Calculated properties

With rev-vdW-DF2, we obtain for the reaction HCOOH* → HCO* + OH* on Rh(211) precovered with 1.7 (Cp) per nm² (1.78 nm² cell) (remark: this method missed its lab check on clean surfaces' barriers; the search may have missed a lower arrangement of the layer) an activation barrier from the adsorbed reactant of 0.63 eV and a reverse activation barrier from the separately adsorbed products of 1.15 eV.
Calculations on the reaction Ir(acac)3* → Ir(acac)2* + acac* on Ir(211) precovered with 5.5 CH$_3$ per nm² (1.82 nm² cell, acac: acetylacetonate) with rev-vdW-DF2 (remark: this method missed its lab check on clean surfaces' barriers) yield an activation barrier from the adsorbed reactant of 2.42 eV and an energy of the transition state relative to the gas-phase reactant of 1.38 eV.
Calculations on the reaction Ru(CH2CHCHCH2)(PhEt)* → Ru(CH2CHCHCH2)* + PhEt* on Ru(0001) precovered with 7.5 O per nm² (1.59 nm² cell, PhEt: ethylbenzene) with RPBE//rev-vdW-DF2 (remark: an adsorbate's ring lies on the surface, and has nearly left its metal; an adsorbed state may be short-lived; the saddle is mainly another motion than the bond's breaking; the reactant is unbound in this method, so this means little) yield an activation barrier from the adsorbed reactant of 0.10 eV.
With RPBE//rev-vdW-DF2, we obtain for the reaction MoCp(CO)2(NO)* → Mo(cyclo[CCHCHCHCH])(CO)2(NO)* + H* on Mo(321) precovered with 10.8 NH per nm² (lateral cell area: 1.67 nm²) (remark: the surface itself rearranges; an adsorbed state may be short-lived; it may split as it lands; the barrier may be far too high, as the path may not begin at the reactant's lowest pose) an activation barrier from the adsorbed reactant of 1.77 eV.